Calculated properties

[r2SCAN on HSE06 geometries] monoclinic zirconium(IV) oxide (space group P2₁/c), strontium replacing zirconium neighboring a vacant oxygen site (SrZr–VO), charge -1, spin 1/2, on the O site with 3 Zr at a mean 2.09 Å, about C1 symmetry, nucleus: Sr with 6 O at 2.29 to 2.53 Å, part of the defect, 3.78 Å from the atom with the most spin: nuclear quadrupole coupling constant of ⁸⁷Sr = 98.7 MHz, integrated spin magnetization in the atom's Voronoi volume = 0.146 electrons
[PBEsol on HSE06 geometries] tetragonal strontium titanium trioxide, iridium replacing titanium (IrTi), charge +2, spin 3/2, about C1 symmetry, nucleus: Sr with 12 O at 2.66 to 2.83 Å, 3.37 Å from the atom with the most spin (remark: some of the distortion may be the host's own): nuclear quadrupole coupling constant of ⁸⁷Sr = 13.5 MHz, integrated spin magnetization in the atom's Voronoi volume = 0.006 electrons